First-principles data

Formula, Symmetry, System, Theory, Remark, Surface energy [J m⁻²]
MgGeN2, R3m, "(11-20) surface, 6.4 Å film", PBEsol, -, 1.26
PbCdSe₂(100) surface, Pmn2₁, 6.1 Å thick, PBEsol, -, 0.58
Mo₂NiB₂(010) surface, Immm, 4.5 Å thick, r2SCAN, doubtful: it includes the strain energy of another functional's geometry, 3.05
HfZrO4, I41/a, "(110) surface, 7.1 Å film", SevenNet-0 (machine-learned potential), -, 0.95
AlCu(001) surface, Pmmn, 5.2 Å thick, PBE, -, 1.19
FeCo3B2, Fmm2, "(110) surface, 5.5 Å film", PBE, -, 2.59
hexagonal InGaO₃(101̄0) surface, P6₃/mmc, 5.7 Å thick, PBEsol, -, 0.97
beta-GaAlO₃(100) surface, -, 17.5 Å thick, SevenNet-0 (machine-learned potential), -, 0.61